| formula | symmetry | case | functional | remark | result |
|---|---|---|---|---|---|
| Ba$_{2}$GeSe$_{4}$ | #40 | -2.4% biaxial strain parallel to (001), zero out-of-plane strain | hybrid DFT (HSE06) | - | calculated direct band gap 2.830 eV |
| HfZrSn | #107 | cell parameters taken from HfNbSn | DFT (r2SCAN) | - | nearest-neighbor distance averaged over all atoms 2.975 angstrom; mean Zr-site bond distance (CN = 10) 3.018 angstrom |
| ZnPbF6 | R-3 | - | DFT (PBEsol) | - | formation energy -2.05 eV per atom |
| In$_{2}$GaAl$_{2}$Sb$_{5}$ | #44 | - | DFT (PBEsol) | without LO-TO splitting | top zone-centre optical mode 317 cm-1 |
| NaAgPo | P4/nmm | - | PET-MAD-S 1.6 (machine-learned potential) | - | bulk modulus B$_{0}$ 27 GPa |
| GaAl$_{3}$AsSb$_{3}$ | #156 | ε_[0001] = +1.2%, uniaxial | DFT (r2SCAN) | - | E$_{strain}$ 1.445 meV/atom; applied uniaxial stress (σ > 0 for tension) 1.385 GPa |
| CdInGaSe$_{2}$Te$_{2}$ | #5 | ε_[001] = -2.4%, uniaxial | DFT (r2SCAN) | without LO-TO splitting | top zone-centre optical mode 236 cm-1 |
| HfZrCSb | #187 | - | r²SCAN-L | - | atomic volume 17.7 Å^3/atom |
| Cd$_{3}$Hg$_{2}$Zn$_{2}$Se$_{7}$ | #160 | - | PET-OMat-S (machine-learned potential) | - | G$_{VRH}$ 17.18 GPa; Hill Young's modulus E$_{H}$ 45.75 GPa; elastic tensor component C$_{11}$ 70.44 GPa; elastic tensor component C$_{12}$ 32.04 GPa; elastic tensor component C$_{13}$ 30.00 GPa; elastic tensor component C$_{33}$ 82.36 GPa |
| SnSi$_{3}$ | #59 | -0.75% biaxial strain parallel to (010) | DFT (LDA) | - | lowest optical phonon frequency at Γ (imaginary shown as negative) 69.13 cm-1 |
| Ac$_{2}$SH$_{4}$ | #166 | - | DFT (r2SCAN) | - | unit-cell parameter a 4.199 angstrom; cell length c 22.91 angstrom; theoretical density 6.979 g/cm^3; nearest-neighbor distance averaged over all atoms 2.557 angstrom |
| SnSi$_{4}$C$_{3}$Ge$_{2}$ | #8 | - | DFT (r2SCAN) | - | calculated band gap 0.00 eV |
| Al$_{4}$GaN$_{4}$As | #44 | - | DFT (PBEsol) | - | atomic volume 12.5 Å^3/atom |
| Hf2TiN | Immm | - | hybrid DFT (HSE06) | without LO-TO splitting | top zone-centre optical mode 643 cm-1 |
| Li$_{4}$NI | #129 | - | HSE06+D3 | - | theoretical density 2.258 g/cm^3; nearest-neighbor distance averaged over all atoms 1.958 angstrom; unit-cell parameter a 8.022 angstrom; cell length c 3.855 angstrom; avg. 1NN shell distance (Li site) 1.800 angstrom |
| ScIn2GaN4 | C2/m | -1.5% biaxial strain in the (010) plane | DFT (r2SCAN) | without LO-TO splitting | top zone-centre optical mode 638 cm-1 |
| NH$_{4}$At | #44 | -1% biaxial strain parallel to (001) | PBEsol+D3 | - | calculated direct band gap 3.380 eV |
| ThOsH$_{6}$ | #166 | - | DFT (PBEsol) | - | formation energy -0.45 eV per atom |
| SrThBr$_{6}$ | #12 | cell parameters taken from CaThBr$_{6}$ | r²SCAN+D3(BJ) | - | lowest optical phonon frequency at Γ (imaginary shown as negative) 21.39 cm-1 |
| BaMgS$_{2}$O$_{8}$ | #148 | - | DFT (r2SCAN) | - | lowest optical phonon frequency at Γ (imaginary shown as negative) 97.20 cm-1; mean electronic dielectric constant ε$_{∞}$ 2.635; zero-frequency electronic refractive index (directional average) 1.623; Δn (n$_{e}$ − n$_{o}$) -0.029 |
| In$_{2}$Ga$_{2}$PAs$_{3}$ | #156 | - | PET-OMAD-S (machine-learned potential) | - | lowest optical phonon frequency at Γ (imaginary shown as negative) 35.95 cm-1 |
| YSeCl | #59 | - | rVV10 | - | frequency of the highest optical mode at Γ in the computed cell 251.7 cm-1 |
| Ga$_{2}$AlBN$_{4}$ | #160 | - | DFT (r2SCAN) | - | theoretical density 4.945 g/cm^3; nearest-neighbor distance averaged over all atoms 1.775 angstrom; unit-cell parameter a 3.026 angstrom; cell length c 29.63 angstrom; avg. 1NN shell distance (N site) 1.846 angstrom |
| SiBr$_{2}$Cl | #12 | under 1.5 GPa | HSE06+D3 | - | calculated band gap 5.45 eV |